DFT results

r²SCAN+rVV10 predicts that the reaction S-S + HBr → S-Br + H-S of one molecule with one S-S bond in a-GeS2 (at one 2.06 Å bond picked as typical, with the attacked S bonded to 1 S and 1 Ge, and the leaving S to 1 S and 1 Ge at an angle of 102° to the bond, with the molecule beside it, before it reacts) (remark: a learned potential made the glass) has a Bader charge on the attacked S atom of -0.33 e, a net Bader charge on the departing S of -0.32 e, a net atomic charge of the molecule's Br from Bader analysis of -0.14 e and a q_Bader(transferred H) of 0.16 e.